{"formula": "an O vacancy near the interface of amorphous SiO2 on β-Ga2O3(010)", "case": "4.3 Å into the amorphous SiO2 from interface 1, at a site bonded to 2 Si", "xc": "HISS", "remark": "one site in one model; a nearby site is lower; a lower state of another sort isn't counted; not converged with the cell's size; the same calculation in HSE06 missed its lab check", "transition level above valence band of β-Ga2O3 (+2/0) [eV]": 2.95}
{"formula": "C on O's site with added H near the interface of amorphous Al2O3 on β-Ga2O3(-201)", "case": "β-Ga₂O₃, 0.8 Å from interface 1", "xc": "TASK", "remark": "one site in one model; a metastable level in HSE06; the passivant doesn't stay bonded at the defect; the same calculation in HSE06 missed its lab check", "transition level above valence band of β-Ga2O3 (+2/+1) [eV]": 0.70, "transition level above valence band of β-Ga2O3 (+1/0) [eV]": 1.86}